Computed values

monoclinic nickel palladium tin sulfide (NiPdSn2S6) (space group Cm, No. 8)
functional: rev-vdW-DF2
hole mass (harmonic mean over directions): 2.235 m_e

8H-SiC (space group P6_3mc, No. 186), -2.4% biaxial strain in (11-20), no Poisson relaxation
functional: TASK
hole mass (harmonic mean over directions): 0.542 m_e
observed: unstrained SiC (α, P63mc): hole mass 1 m_e (weighted average)

monoclinic LaK2SbTe3S (space group Pm, No. 6)
functional: DFT-PBEsol
remark: doubtful
hole mass (harmonic mean over directions): 1.019 m_e

tetragonal AgBa2SbO6 (space group I4/m, No. 87)
functional: DFT-PBEsol
remark: doubtful: two programs disagree under PBEsol
hole mass (harmonic mean over directions): 2.232 m_e

rhombohedral AgNaC2N2 (space group R-3m, No. 166)
functional: DFT (LDA)
hole mass (harmonic mean over directions): 1.865 m_e

KLiCdS2 (space group C2/m)
functional: r2SCAN+rVV10
hole mass (harmonic mean over directions): 0.837 m_e

triclinic C26H8Br2F14N2O4 (space group P-1, No. 2), P = 1 GPa
functional: DFT (LDA)
remark: doubtful
hole mass (harmonic mean over directions): 4.739 m_e

PbCdSTe (space group R3m)
functional: DFT (LDA)
hole mass (harmonic mean over directions): 0.323 m_e